Calculated properties

PBEsol gives gallium on the boron site in Ir5Mg2B2As (P4/mbm) (1 of 12 replaced) (remark: doubtful) an energy of substitution of 1.65 eV.
r2SCAN gives selenium on the oxygen site (site 2 of 2) in fergusonite NbLaO4 (1 of 16 replaced) (remark: doubtful: it includes the strain energy of another functional's geometry) an energy of substitution of 4.67 eV.
MACE-MPA-0+D3(BJ) (machine-learned potential) gives oxygen on the sulfur site (site 2 of 6) in ScAs3S6 (P2_1/m) (1 of 24 replaced) an energy of substitution of -1.20 eV.
r2SCAN+SOC predicts that silicon on the gallium site in indium gallium aluminum arsenide (In2GaAl3As6) (P1) (1 of 4 replaced) (remark: doubtful: it includes the strain energy of another functional's geometry) has an energy of substitution of 1.70 eV.
HSE06 predicts that bismuth on the titanium site in η-Cu3Ti3O (1 of 12 replaced) has an energy of substitution of 1.49 eV.
r2SCAN predicts that calcium on the copper site in wurtz-stannite ZnCu2SiS4 (1 of 8 replaced) has an energy of substitution of -0.77 eV.
r2SCAN+SOC predicts that Pb substituting for Au in beta-Ti3Au (Pm-3n) (1 in 8) has an energy of substitution of 1.05 eV.
HSE06 gives O substituting for Se (site 2 of 3) in Cu2CdSiSe4 (Pmn21) (1 in 16) an energy of substitution of -1.44 eV.
HSE06 gives Se substituting for S in AgInGeS4 (I-4) (1 in 20) an energy of substitution of 0.10 eV.
PBEsol gives tin on the lead site in PbClBr (Pnma) (1 of 8 replaced) an energy of substitution of 0.44 eV.
SOGGA11 gives palladium on the platinum site (4-fold site) in Sr2Pt3AgSn4 intermetallic (P-4m2) (1 of 12 replaced) (remark: doubtful: it includes the strain energy of another functional's geometry) an energy of substitution of -0.02 eV.
PET-MAD-S 1.6 (machine-learned potential) gives cadmium on the gallium site (12-fold site) in YCu4Ga6 intermetallic (P-6m2) (1 of 18 replaced) an energy of substitution of 0.44 eV.
optPBE-vdW gives phosphorus on the sulfur site (next to 5 Pb and 1 Sn) in Sn2Pb3S3Te2 (Cm) (1 of 9 replaced) (remark: doubtful: it includes the strain energy of another functional's geometry) an energy of substitution of 1.75 eV.
PET-OMat-S (machine-learned potential) predicts that platinum on the iridium site (site 1 of 2) in Al2NiIr2MnTi2 (P-4m2) (1 of 8 replaced) has an energy of substitution of 0.11 eV.
PBEsol gives indium on the tin site in strontium hafnium tin oxide (Sr2HfSnO6) (I4/m) (1 of 4 replaced) an energy of substitution of 2.71 eV.
SevenNet-l3i5 (machine-learned potential) gives calcium on the lanthanum site in barium lanthanum zinc sulfide (BaLa2ZnS5) (I4/mcm) (1 of 8 replaced) an energy of substitution of 1.18 eV.